Calculated properties

At the r²SCAN level, the a-La0.9Nb0.1O1.6/GaN insulator-semiconductor interface (remark: a learned potential made the glass) shows an insulator density of 5.877 g/cm³ and an insulator's optical permittivity of 4.121.